crystal & case & functional & remark & log10 of the Eyring rate per bond in s⁻¹ (80 °C, 1 mol/L of etchant) \\
\hline
aqueous-phase scission of the germanium–silicon bond in GeF₃-SiH₃ (a molecular model for SiGe) by the HF₂⁻ ion & 3 further explicit waters, etchant at 1 mol/L, associative path & LC-ωPBE-D3(BJ)/SMD//B3LYP-D4 & this method missed its lab check; the change with temperature is unreliable; ωB97M-V's barriers for Ge and SiGe are far above those from measured etch rates & -9.6 \\
cleavage of the Si-N bond in Si(NH₂)₃-NHSi(NH₂)₃ (a Si3N4 model cluster) by aqueous F⁻ & 3 further explicit waters, etchant at 1 mol/L, associative path & LC-ωPBE-D3(BJ)/SMD//B3LYP-D4 & this method missed its lab check; the change with temperature is unreliable; ωB97M-V's Si-N barriers are far below those from measured etch rates & -1.1 \\